Computed values

the reaction Ni(acac)2* → Ni(CH3C(O)CC(CH3)O)(acac)* + H* on Al/Ni-terminated NiAl(110) precovered with 2.4 CH3 per nm², 1.64 nm² cell, acac: acetylacetonate by rev-vdW-DF2 (remark: this method missed its lab check on clean surfaces' barriers; any barrier to entering the layer is left out) → energy of the transition state relative to the gas-phase reactant 0.06 eV
diamond cubic Si (space group Fd-3m), interstitial C next to interstitial H, charge -1, C1 symmetry, local vibrational mode: the highest of 6, mainly a stretch of C-H by RPBE at r2SCAN's lattice → harmonic wavenumber (64-site cell, one k-point) 2835 cm-1
zinc telluride (space group F-43m, cubic), slip by 1/2[1-10] on the (111) plane, shuffle-type slip, 2×10²⁰ e⁻/cm³ of free carriers by PBEsol on r2SCAN geometries (remark: not checked against measurements) → unstable stacking fault energy (relaxed only along the normal) 677 mJ/m²
gaseous Ru(GeCl3)2(CO)4, from the crystal with space group P21, 4 formula units per primitive cell by rev-vdW-DF2 → dipole moment 5.28 D, mean Ru-C bond length 1.958 Å, mean Ru-Ge bond length 2.548 Å
reactant-side complex along the gas-phase abstraction path from WF6 + SiCl3 to WF5 + SiCl3F, S = 1/2 by PW6B95-D3(BJ)//ωB97X-D3(BJ) (remark: not checked against measurements; strong spin-orbit coupling is left out) → enthalpy at 298 K relative to the separated reactants -8.5 kJ/mol
substitutional W at the Mo site 4.6 Å below the Mo/Si-terminated (110) surface of tetragonal MoSi2 by r2SCAN+rVV10 on rescaled rev-vdW-DF2 geometries (remark: the same calculation in rev-vdW-DF2 missed its lab check on pure metals) → substitution energy (W taken from solid W, Mo returned to solid Mo) 0.46 eV
gas-phase reaction Al(dmap)(CH3)2 → Al(CH3NCH2CH(CH3)O)(CH3)2 + CH3, dmap: 1-dimethylamino-2-propoxide by PBE0-D3(BJ) (remark: not checked against measurements) → reaction enthalpy at 298 K 311.1 kJ/mol, reaction entropy at 298 K and 1 bar 192 J/(mol K)
clean Si-Co-Si trilayer-terminated CoSi2(111), surface Si atom (bonded to 3 Co and 2 Si, and to In of the adsorbate; level with the adsorbate-free surface's top heavy atom; one of 2 alike) beside reacted InCl3 (split into Cl2In (on Co and Si) and Cl (on Co and Si)), areal coverage of 0.91 per square nanometer by r2SCAN+rVV10 (remark: other products may be lower) → shortest bond length Si-Co 2.22 Å, longest bond length Si-Co 2.35 Å, shortest bond length Si-Si 2.57 Å, longest bond length Si-Si 2.61 Å, bond length Si-In (to the adsorbate) 2.79 Å